First-principles data

transition-state theory on optB88-vdW//r2SCAN+rVV10 predicts that tricarbonyl(2,3-dimethylbutadiene)ruthenium adsorbed on Si(100)-(2×1) with Cl-Si-Si-Cl surface dimers (one Cl per dimer atom) (1.18 nm² cell, gas at 10 Pa) (remark: not checked against measurements) has a log10(θ) at adsorption-desorption equilibrium for the intact molecule, 250 °C, reactions ignored of -8.0.

PBE0-D3(BJ)//ωB97X-D3(BJ) gives gaseous CoCl2(NH2) (name: amidodichlorocobalt) (remark: the triplet is spin-contaminated, so the true gap may differ much) a triplet energy relative to the quintet (without ZPE) of 0.37 eV.

r2SCAN gives the F_O defect in amorphous In₂O₃ (charge -1, as a fluoride ion, with two electrons trapped near it, with F bonded to In at 2.22 Å, In at 2.28 Å, In at 2.30 Å) (remark: a learned potential made the glass; in a larger cell the conduction band may take its electrons; the ion has left its site, so it's more like an interstitial near a neutral vacancy) a maximum harmonic wavenumber ν̃_max of the defect atoms, host held fixed of 346 cm⁻¹ and a q_Bader of that F of -0.81 e.

PBEsol + harmonic transition-state theory on rescaled r2SCAN geometries and vibrations predicts that an excess hydrogen atom in a-WSi₂ (mean over cells, no tunneling) (remark: not checked against measurements; a cell of the glass isn't fully settled; the chain of hops may not join up in DFT; for H in metallic glasses such barriers are mostly above the measured ones; a learned potential made the glass; may be off by several orders of magnitude) has a decimal logarithm of diffusivity D in m²·s⁻¹ at T = 25 °C of -23.0, a decimal logarithm of diffusivity D in m²·s⁻¹ at T = 100 °C of -19.7 and a decimal logarithm of diffusivity D in m²·s⁻¹ at T = 400 °C of -13.8.

r2SCAN+rVV10 gives N₂O adsorbate on a clean InP(110) substrate (coverage 0.68 per nm², intact) (remark: at best metastable, as a reacted form is lower in r2SCAN+rVV10) an adsorbate net charge from Bader analysis of -0.03 e and a vacuum-level change caused by the adsorbate of -0.19 eV.

r2SCAN+rVV10 predicts that nonpolar layered hexagonal AlN with its layers kept flat and 25% of its cation sites taken by In in unbroken chains along c (stress-free, Al36In12N48 cell) has a volume per cation of 22.00 Å³ and a ratio of the c to the a lattice parameter of 1.307.

ωB97M-V//ωB97X-D3(BJ) gives the gas-phase dissociation TeMe(SiH3)⁺ → Te(SiH3) + CH3⁺ (remark: not checked against measurements) a dissociation energy D_0 of 3.92 eV.

optB88-vdW//rev-vdW-DF2 predicts that Si(CH₃)(OH)(a) → SiCH₃(a) + OH(a) on the tungsten (110) surface (remark: the same calculation in rev-vdW-DF2 missed its lab check) has a transition-state energy relative to the adsorbed reactant of 0.18 eV.

r2SCAN+rVV10 gives Sc-doped tetragonal (P42/nmc) Hf₀.₅Zr₀.₅O₂ with Sc on 6.25% of cation sites and compensating vacancies on 1.56% of O sites (clamped to the polar phase's (001) plane at -1% biaxial strain, in its own lowest orientation, one quasi-random Hf15Zr15Sc2O63 cell) an ECN(Sc) of 6.4, an average bond length of Sc of 2.149 Å, an ECN(Hf) of 6.6, an average bond length of Hf of 2.130 Å, an ECN(Zr) of 6.8 and an average bond length of Zr of 2.154 Å.

ωB97M-V//ωB97X-D3(BJ) predicts that the gas-phase ion-pair formation e⁻ + GeCl3(StBu) → GeCl3⁻ + StBu⁺ (rearranged) + e⁻ (remark: not checked against measurements) has a thermodynamic threshold (T = 0 K) of 5.51 eV.

ωB97X-D3(BJ) predicts that the gas-phase ligand exchange Ru(MeCp)2 + AlH3 → RuH(MeCp) + AlH2(MeCp) has a reacting Ru-C bond length in reactant 1 of 2.16 Å, a Mayer bond order of the first reactant's reacting ruthenium–carbon bond of 2.42, a q(Ru) (Hirshfeld, reactant 1) of 0.30 e, a r(Al-H) for the reacting bond of reactant 2 of 1.59 Å, a Mayer bond order (MBO) of the reactive Al–H bond in the second reactant of 0.95 and a Hirshfeld charge at the Al center of the second reactant of 0.49 e.

transition-state theory on rev-vdW-DF2//r2SCAN+rVV10 gives the reaction C3H9OSi* + H2 → C3H10OSi + H* at a full inhibitor layer of (diethylamino)trimethylsilane (bound by SiMe3(NEt2) + H* → SiC3H9* + C4H11N; 2.7 per nm²) on a-Al₂O₃ (7.2 OH/nm²) (1.11 nm² cell, gas at 10 Pa) (remark: r2SCAN+rVV10 missed its lab check on layers' densities and losses; one patch of a glass that a learned potential made; the slab has a lower form) a log10 of the net rate per site in s⁻¹ at 150 °C, for this reaction in the absence of competing ones of -17.9, a log10 of the net rate per site in s⁻¹ at 250 °C, for this reaction in the absence of competing ones of -13.8, a log10 of the net rate per site in s⁻¹ at 350 °C, for this reaction in the absence of competing ones of -11.2 and a log10 of the net rate per site in s⁻¹ at 450 °C, for this reaction in the absence of competing ones of -9.3.

LAK on r2SCAN geometries gives an O atom (bonded to 1 In, 1 Ga and 1 Zn; 3.85 Å from the defect) at interstitial H (charge -1; as a hydroxyl; nearest metals Ga at 2.3 Å, Zn at 2.6 Å, In at 2.8 Å, In at 2.8 Å and Zn at 2.9 Å) in amorphous InGaZnO₄ with a low mass density of 5.53 g cm⁻³ (remark: such values missed their lab check; a learned potential made the glass; it may ionize in a larger cell; metals trap two of the electrons, and in HSE06 such forms are almost never as stable as charge +1; includes a lasting rearrangement of the glass) a NQCC C_Q for ¹⁷O of 5.10 MHz.

ωB97X-D3(BJ) predicts that gaseous WF4⁻ (doublet, anion of: tungsten tetrafluoride) has a net atomic charge of tungsten in the Hirshfeld scheme of 0.20 e, a Hirshfeld charge on each F atom of -0.30 e, a Hirshfeld ρs(W) of 0.85 and a Hirshfeld spin density on each fluorine atom of 0.04.

r2SCAN-D4//ωB97X-D3(BJ) predicts that gaseous Zn(acac) (name: (acetylacetonato)zinc) (remark: not checked against measurements) has a vertical ionisation energy (VIE) of 7.56 eV, an adiabatic ionization energy of 6.92 eV, a vertical electron affinity of 0.78 eV, an adiabatic electron affinity EA_ad of 1.25 eV and a VDE (anion) of 2.29 eV.

r2SCAN+rVV10 predicts that the band of the Si-O stretch of OH bonded to Si (mixed with the motion of the slab's own bonds; the higher in wavenumber of 2 such; one mode per cell) at the reacting site before the step O-H* + Si(nPr)Cl3 → O-Si(nPr)Cl2* + HCl on amorphous SiO₂ with a surface OH density of 4.1 nm⁻² (1.5 nm² cell) (remark: one small patch, and a learned potential made the glass) has a mean length of the bonds involved in the stretch of 1.620 Å, an interatomic force constant along the bond axis, from the Cartesian Hessian of 28.6 eV/Å² and a weight of the assigned motion in the band of 66 %.

RPBE ΔSCF on r2SCAN+rVV10 geometries predicts that a C atom (bonded to H, C and N; C-C 1.36 Å, C-N 1.38 Å) of intact adsorbed imidazole on O(2×2)/Ru(0001) surface with hcp-site O at 1/4 ML coverage (coverage 0.99 per nm²) (remark: its lab check passed, but had no case like this) has a binding energy of the C 1s photoemission line (zero at the Fermi level, calibrated using one measured line) of 285.23 eV.

PBEsol ΔSCF on r2SCAN geometries predicts that aluminum replacing zirconium neighboring nitrogen replacing oxygen in monoclinic ZrO₂ [P2₁/c] (charge +2, on the O site with 3 Zr at 2.05 to 2.16 Å, atom: Zr with 6 O at 2.03 to 2.25 Å and 1 N at 2.45 Å, 2.2 Å from the defect) (remark: such values missed their lab check, which had only other elements) has a ΔEB(Zr 3d) relative to the perfect crystal of 0.25 eV.

DLPNO-CCSD(T)/CBS//B3LYP-D4 plus ωB97M-V/SMD solvation gives the solution-phase process Si(CH₃)₃(OSi(OH)₃) + H₂O₂ → Si(CH₃)₃(OOH) + Si(OH)₄ (solvent: water) (undissociated molecules at 1 mol/L in pure water, no explicit solvent) (remark: checked against only a few measurements) a free energy of reaction ΔGr (T = 25 °C) of 18.3 kJ/mol.

LDA gives t-Hf₀.₅Zr₀.₅O₂ (space group P42/nmc) with 3.12% Si on cation sites and 3.12% uncompensated V_O per O site (stress-free, one quasi-random Zr16Hf15SiO62 cell) (remark: not checked against measurements) an average high-frequency dielectric constant ε∞ of 5.97.

rev-vdW-DF2 predicts that Al(N(CH3)3) adsorbed on Al-terminated γ-TiAl(110) (remark: this method missed its lab check) has a formation energy relative to Al(s), CH₄(g), NH₃(g) and H₂(g) of 1.55 eV.

r2SCAN predicts that B2 ScIr has a cell length a of 3.212 Å. When ScIr (Pm-3m) is measured, a = 3.205 Å (CsCl type).

harmonic transition-state theory on RPBE//rev-vdW-DF2 predicts that the dissociation of adsorbed MoOCl₄ into adsorbed MoCl₄ and O on Mo-covered, Si-terminated tetragonal MoSi₂(112) (19.4 Mo nm⁻²) (1.24 nm² cell) (remark: the barrier may be far too high, as the path may not begin at the reactant's lowest pose; the surface itself rearranges; the layer rearranges into a lower form than its reference; only an estimate, as no saddle converged; may be too fast, as any rise to the separated fragments isn't counted) has a log10 of the reactive sticking coefficient at 300 °C of 0.0.

PBEsol gives the Mo vacancy on Al-terminated A15 Mo3Al(111) (ideal cut, lowest-energy termination) (remark: not checked against measurements; its lowest form is Al vacancy plus 2 × Al on Mo's site plus Mo on Al's site; this ideal face wouldn't be stable in equilibrium) an effective formation energy (stoichiometric bulk reference, 300 °C) of -0.54 eV.